* InAsSe₃ (Pmn2₁, no. 31), orbitals: As In Se: r²SCAN+rVV10 monolayer VBM Se(p) fraction 98 %, As s-projected share of the lowest unoccupied states of the isolated monolayer 5 %, monolayer CBM As(p) fraction 45 %, In s-projected share of the lowest unoccupied states of the isolated monolayer 2 %, monolayer CBM In(p) fraction 1 %, Se s-projected share of the lowest unoccupied states of the isolated monolayer 6 %